DFT results

RbSe3S (P-1)
functional: r2SCAN+rVV10
VB1–VB2 splitting: 0.83 eV

monoclinic Li<sub>3</sub>SmDy<sub>2</sub>Se<sub>6</sub> (C2/m)
functional: DFT (r2SCAN)
VB1–VB2 splitting: 0.06 eV